1. BaCa2(CO3)2F2 (space group Cmcm), (110) surface, ending in O over C: DFT (r2SCAN) filled surface states above valence top 0.10 eV, tensile surface stress averaged over directions 0.4 N/m